compound & symmetry & method & remark & result \\
\hline
YCd4SbS4 & No. 123 & DFT (PBE) & - & cell volume per atom 25.3 Å3/atom \\
ThGeSe & No. 139 & DFT-LDA & doubtful: it includes the strain energy of another functional's geometry & formation enthalpy -1.31 eV atom⁻¹ \\